Calculated properties

1. NiPt5 (space group Cmmm): r²SCAN rms vibrational amplitude of nickel along a single axis at T = 298 K 0.080 Å, rms vibrational amplitude of platinum along a single axis at T = 298 K 0.069 Å
2. Fe(NH3)2C2O4 (space group C2/c): r²SCAN+U+rVV10 maximum phonon wavenumber 3498 cm-1, highest long-wavelength LO phonon frequency ωLO 3498 cm-1, average phonon frequency ⟨ω⟩ 1032 cm-1, Debye temperature ΘD based on the mean phonon frequency ⟨ω⟩ 1980 K, maximum phonon gap 1646 cm-1, vibrational zero-point energy 192.0 meV per atom